Computed values

revPBE+D3(BJ) gives a (11-20)-oriented CdMgSSe surface (space group #160) (thickness t = 8.4 Å) an ionization energy of 6.1 eV.
DFT (PBEsol) gives a (11-20)-oriented ordered SnS0.5Se0.5 surface (space group #166) (thickness t = 4.1 Å) an ionization energy of 4.9 eV.
PBE+D3 predicts that a nanosheet of InS (space group #194) (number of layers: 2) has an ionization energy of 6.2 eV.
DFT (PBEsol) gives the (11-20) surface of In5P2As3 (space group R3m) (4.2 Å film) an ionization energy of 5.2 eV.
DFT-LDA gives a nanosheet of BiAsSeTe2 (space group #160) (1-layer) (remark: doubtful) an ionization energy of 5.3 eV.
optB88-vdW gives a (100)-oriented HfGeO4 surface (space group #65) (thickness t = 9.8 Å) an ionization energy of 7.8 eV.
In experiments on the (110) surface of GaSb (F-43m), the ionisation energy is 4.79 eV (single crystal, (110) face, 1x1 surface). DFT (PBE) gives a (110)-oriented zinc-blende GaSb surface (space group #216) (thickness t = 8.8 Å) an ionization energy of 4.5 eV.
r2SCAN+rVV10 predicts that a nanosheet of ordered Bi2S1.5Te1.5 (space group #12) (number of layers: 2) has an ionization energy of 5.3 eV.
DFT (PBE) predicts that a (11-20)-oriented Sn2SiGe3 surface (space group #156) (H-terminated 4.2 Å slab) has an ionization energy of 5.0 eV.
Experimentally, GaN (P63mc) has an ionisation energy of 7.5 eV (p-type; sum of electron affinity and band gap). PBE+D4 gives a (10-10)-oriented α-GaN surface (thickness t = 5.5 Å) an ionization energy of 5.7 eV.
HSE06@PBE predicts that a sheet of Ga2SeS (space group R3m) (1 layer) (remark: doubtful) has an ionization energy of 6.7 eV.
PBEsol+D3 gives a (10-10)-oriented 2H-AlP surface (thickness t = 16.7 Å) an ionization energy of 5.7 eV.